DFT results

t-HfO2 (101) slab in vacuum (P42/nmc, 6 cation layers), indexed on a 3.6 × 3.6 × 5.2 Å cell, with 2 H2O taken up on each face, doped with 2 La for Hf and 1 O vacancy per 45 Å² cell, dopants in the second cation layer at the face with the lower vacuum level before doping | PBEsol on r²SCAN+rVV10 geometries (remark: not checked against measurements) | E_sol (from h-La2O3, releasing m-HfO2): -0.148 eV per La